Computed values

r2SCAN gives SrGa2P2 (R-3m) an isochoric specific heat capacity (298 K) of 0.396 kJ/(kg K). r2SCAN+rVV10 and r2SCAN predicts that Cd₂SrSb₂ (P3̄m1) has an average LO phonon energy of 20 meV. r2SCAN gives BaCu2HfS4 (I222) (remark: without LO-TO splitting) a maximum zone-center phonon frequency (no LO-TO splitting) of 364 cm⁻¹. r2SCAN+rVV10 gives Rb₂As₃ (Fmmm) an average self-force constant of Rb of 29 N/m and an average self-force constant of As of 118 N/m. r2SCAN gives HfCrAgS₄ (Imma) (at 600 K) a lattice thermal conductivity of 1.6 W m⁻¹ K⁻¹, a lattice thermal conductivity κ_l in the absence of isotopic disorder of 1.6 W m⁻¹ K⁻¹, a κ_L at 100 nm grain size of 1.2 W m⁻¹ K⁻¹, a lattice thermal diffusivity (D_lat) of 0.80 mm²/s, a volumetric heat capacity at constant volume of 1.98 MJ/(m³ K) and an anharmonic linewidth/frequency (heat-capacity-weighted, %) of 5.2. r2SCAN gives AlScY₂O₆ (P2₁/c) (at 600 K) a lattice thermal conductivity κ_L of an individual 100 nm crystallite along the a axis of 2.9 W m⁻¹ K⁻¹, a phonon thermal conductivity in the b direction inside one 100 nm grain of 2.7 W m⁻¹ K⁻¹ and a single-grain lattice thermal conductivity κ_l (c axis, 100 nm grain) of 2.9 W m⁻¹ K⁻¹. r2SCAN gives InBaIO₆ (P312) a vibrational free energy at 50 K of 66 meV/atom, a vibrational free energy at 100 K of 63 meV/atom, a vibrational free energy at 200 K of 52 meV/atom, a vibrational free energy at 298 K of 33 meV/atom, a vibrational free energy at 600 K of -61 meV/atom and a vibrational free energy at 1000 K of -240 meV/atom. r2SCAN with spin–orbit coupling predicts that DyTlS₂ (R3̄m) has an intrinsic σ/τ along the a axis at 900 K of 0.00022 ×10¹⁸ per Ω m s and an undoped conductivity σ along lattice vector c divided by scattering time τ at 900 K of 0.00049 ×10¹⁸ per Ω m s.